Calculated properties

DFT-PBEsol predicts that W substituting for Hf (8-fold site) in Hf5In3 [P63/mcm] (1 in 20) has a density of states within about 0.4 eV of the Fermi level of 0.794 states/eV per atom.